DFT results

We ran BEEF-vdW on Al4CuRh3 (Pmmm, No. 47) and found that its electronic DOS in a window of about ±0.4 eV centered on the Fermi energy is 0.377 states/eV per atom.
We ran PBEsol on the (001) surface of Cl6In2Zr (C2/m, No. 12) (17.2 Å film) and found that its IP is 6.67 eV.
We ran r²SCAN on Ge(P) (site 1 of 6) in AsGa3In4P6 (R3m, No. 160) (1 in 18) and found that its a is 4.061 Å, its lattice constant c is 70.10 Å, its average of the 4 shortest interatomic distances from the doping site is 2.503 Å and its lattice volume change on a per-atom basis is 0.461 %.
When Mg(Sb) (next to 6 Se) in SbScSe2Te (P1, No. 1) (1 in 6) is calculated with r2SCAN+D3(BJ) (remark: doubtful: it includes the strain energy of another functional's geometry), the ΔE_sub is -2.00 eV.
We ran SCAN+rVV10 on the (100) surface of MoNi5 (Cmmm, No. 65) (5.3 Å film) (remark: doubtful: it includes the strain energy of another functional's geometry) and found that its surface energy σ is 2.99 J/m^2.
We ran AM05 on neutral Va(As) (site 2 of 3) in AlAs3BGa (Cm, No. 8) (36-atom cell) (remark: doubtful: the moment doesn't fit the electron count, so bands are partly filled on this k-mesh) and found that its cell spin magnetic moment is 0.664 μ_B and its largest on-site spin moment is 0.108 μ_B.
When Cl substituting for Te (3-fold site) in In3Te4 (R-3m) (1 in 16) is calculated with r2SCAN+D3(BJ) (remark: doubtful), the electronic DOS in a window of about ±0.4 eV centered on the Fermi energy is 0.232 states/eV per atom.
We ran HSE06 on Ga substituting for Al (next to 3 Ag and 9 Al) in AgAl (R-3m) (1 in 16) and found that its electronic DOS in a window of about ±0.4 eV centered on the Fermi energy is 0.233 states/eV per atom.